Crystal, Space group, Case, Method, Remark, Result
strontium bismuth tantalum oxide Sr2BiTaO6, R-3, +3% isotropic strain within the (0001) plane, DFT-PBEsol, -, E_strain 21.76 meV atom⁻¹; average in-plane stress (σxx + σyy)/2 (tensile > 0) 7.867 GPa
Sb4S3Te3, C2/m, +1% isotropic strain within the (001) plane, PBE+D3(BJ), -, E_strain 1.103 meV atom⁻¹; average in-plane stress (σxx + σyy)/2 (tensile > 0) 0.611 GPa
Ga2NAs, P3m1, -2.4% isotropic strain within the (0001) plane, MACE-MPA-0+D3(BJ) (machine-learned potential), -, E_strain 7.275 meV atom⁻¹; average in-plane stress (σxx + σyy)/2 (tensile > 0) -2.806 GPa
SnSi4C, P3m1, -1.6% isotropic strain within the (0001) plane, MACE-MPA-0 (machine-learned potential), doubtful: it relaxed to a cell whose proportions differ from the given one's by over 8%, E_strain 0.603 meV atom⁻¹; average in-plane stress (σxx + σyy)/2 (tensile > 0) -0.170 GPa
wurtzite ZnSe, P63mc, +2.4% isotropic strain within the (10-10) plane, PBEsol+D3, -, E_strain 8.478 meV atom⁻¹; average in-plane stress (σxx + σyy)/2 (tensile > 0) 2.474 GPa
Mg6SeTe5, Cmmm, "+2.4% biaxial strain in (001), no Poisson relaxation", MACE-MPA-0 (machine-learned potential), -, E_strain 8.042 meV atom⁻¹; average in-plane stress (σxx + σyy)/2 (tensile > 0) 1.923 GPa
PbTl2GeTe2, -, "2D form, uniaxially strained by +2.4% along a shortest lattice vector, transverse dimensions unchanged", DFT-PBEsol, -, E_strain 2.685 meV atom⁻¹; uniaxial stress (tension positive) 1.379 N/m
rock-salt AgCl, Fm-3m, "+3% biaxial strain in the (110) plane, other dimensions held", DFT-PBEsol, -, E_strain 11.85 meV atom⁻¹; average in-plane stress (σxx + σyy)/2 (tensile > 0) 3.023 GPa
intermetallic Fe3PtNi8, Pmmm, "+3% biaxial strain in (100), no Poisson relaxation", EAM (force field), -, E_strain 20.38 meV atom⁻¹; average in-plane stress (σxx + σyy)/2 (tensile > 0) 8.834 GPa
InBAs2, P-4m2, +4.5% isotropic strain within the (001) plane, PET-OMAD-S (machine-learned potential), -, E_strain 24.51 meV atom⁻¹; average in-plane stress (σxx + σyy)/2 (tensile > 0) 4.660 GPa
SiGe, Pmm2, +0.8% isotropic strain within the (001) plane, GFN1-xTB (tight binding), -, E_strain 1.039 meV atom⁻¹; average in-plane stress (σxx + σyy)/2 (tensile > 0) 0.892 GPa
Mg2Cd2SSeTe2, Pmm2, +0.5% isotropic strain within the (001) plane, PET-OMat-S (machine-learned potential), -, E_strain 0.202 meV atom⁻¹; average in-plane stress (σxx + σyy)/2 (tensile > 0) 0.210 GPa
zirconium tungsten oxide ZrWO5, Pmn21, "+3.6% biaxial strain in (010), no Poisson relaxation", PET-OMAD-S (machine-learned potential), -, E_strain 38.27 meV atom⁻¹; average in-plane stress (σxx + σyy)/2 (tensile > 0) 10.09 GPa
barium palladium fluoride BaPdF4, I4/mcm, -1.5% isotropic strain within the (110) plane, DFT-PBE, -, E_strain 2.714 meV atom⁻¹; average in-plane stress (σxx + σyy)/2 (tensile > 0) -1.336 GPa
M'-type YTaO4, -, uniaxially strained by +2% along [001], PET-OMAD-S (machine-learned potential), -, E_strain 3.447 meV atom⁻¹; uniaxial stress σ (positive in tension) 4.576 GPa
magnesium zinc tungsten oxide MgZnW2O8, P2, uniaxially strained by +1.2% along [001], PET-OMAD-S+D3(BJ) (machine-learned potential), -, E_strain 1.005 meV atom⁻¹; uniaxial stress σ (positive in tension) 2.451 GPa
BaB2S4, Cc, "+2.4% biaxial strain in (100), no Poisson relaxation", MACE-MPA-0 (machine-learned potential), -, E_strain 6.895 meV atom⁻¹; average in-plane stress (σxx + σyy)/2 (tensile > 0) 1.972 GPa
ruthenium tungsten oxide RuWO5, Amm2, -1.5% isotropic strain within the (100) plane, PET-OMat-S (machine-learned potential), -, E_strain 8.622 meV atom⁻¹; average in-plane stress (σxx + σyy)/2 (tensile > 0) -7.295 GPa
SnSb2Te4, -, "2D form, both in-plane lattice constants changed by +1.5%", PET-MAD-S 1.6 (machine-learned potential), -, E_strain 2.525 meV atom⁻¹; mean in-plane stress (σxx + σyy)/2 (negative in compression) 1.129 N/m
In4P2AsSb, R3m, +0.8% isotropic strain within the (0001) plane, PBE+D3, -, E_strain 1.232 meV atom⁻¹; average in-plane stress (σxx + σyy)/2 (tensile > 0) 0.830 GPa
kesterite-type Cu2ZnSnSe4, -, -0.75% isotropic strain within the (001) plane, DFT-PBEsol, -, E_strain 0.627 meV atom⁻¹
rock-salt PbTe, Fm-3m, "+2% biaxial strain in the (001) plane, other dimensions held", DFT (LDA), -, E_strain 10.53 meV atom⁻¹; average in-plane stress (σxx + σyy)/2 (tensile > 0) 2.487 GPa
HfZrAs3Se, P4mm, "+3% biaxial strain in (110), no Poisson relaxation", PET-OMat-S (machine-learned potential), -, E_strain 27.20 meV atom⁻¹; average in-plane stress (σxx + σyy)/2 (tensile > 0) 6.728 GPa
WMoSi4, Cmme, "+2% biaxial strain in the (010) plane, other dimensions held", CHGNet 0.3.0 (machine-learned potential), -, E_strain 10.89 meV atom⁻¹; average in-plane stress (σxx + σyy)/2 (tensile > 0) 5.291 GPa
lanthanum lutetium aluminum oxide LaLuAl2O6, R32, "uniaxially strained by +2% along [0001], zero transverse strain", MACE-MPA-0+D3(BJ) (machine-learned potential), -, E_strain 4.758 meV atom⁻¹; uniaxial stress σ (positive in tension) 7.147 GPa
hafnium zirconium oxide HfZr3O8, Pm, -1.2% isotropic strain within the (001) plane, MACE-MPA-0+D3(BJ) (machine-learned potential), -, E_strain 2.993 meV atom⁻¹; average in-plane stress (σxx + σyy)/2 (tensile > 0) -3.359 GPa
silver yttrium oxide AgYO2, P63/mmc, -1.5% isotropic strain within the (11-20) plane, DFT-PBEsol, -, E_strain 5.906 meV atom⁻¹; average in-plane stress (σxx + σyy)/2 (tensile > 0) -3.796 GPa
fluorite-type LaH2, Fm-3m, uniaxially strained by +1.5% along [001], PET-OMAD-S (machine-learned potential), -, E_strain -0.727 meV atom⁻¹; uniaxial stress σ (positive in tension) -0.788 GPa
barium titanium tin oxide Ba2TiSnO6, P4/mmm, +2% isotropic strain within the (110) plane, DFT (r2SCAN), -, E_strain 9.863 meV atom⁻¹; average in-plane stress (σxx + σyy)/2 (tensile > 0) 5.982 GPa
Al8As7Sb, Pm, "+2% biaxial strain in (001), no Poisson relaxation", PET-OMat-S (machine-learned potential), -, E_strain 8.873 meV atom⁻¹; average in-plane stress (σxx + σyy)/2 (tensile > 0) 2.779 GPa
wurtzite BAs, P63mc, "+2% biaxial strain in the (0001) plane, other dimensions held", DFT-PBE, -, E_strain 12.13 meV atom⁻¹; average in-plane stress (σxx + σyy)/2 (tensile > 0) 6.709 GPa
Co6ZrSiGe5, P6mm, -3% isotropic strain within the (0001) plane, MACE-MPA-0 (machine-learned potential), -, E_strain 31.22 meV atom⁻¹; average in-plane stress (σxx + σyy)/2 (tensile > 0) -13.71 GPa